formula & space group & theory & electronic density of states near the Fermi level (within about 0.2 eV) [states/eV per atom] & Fermi-surface average of v$_F$ [10⁵ m/s] & directionally averaged bare plasma frequency [eV] & Drude ħω_p (ab-plane component) [eV] & Drude ħω_p (c-axis component) [eV] & ⟨ρλ⟩ (orientational average) [10⁻¹⁶ Ω m²] \\
\hline
IrPdGeSi & P4mm & r²SCAN & 0.395 & 5.774 & 5.227 & 5.235 & 5.210 & 12.10 \\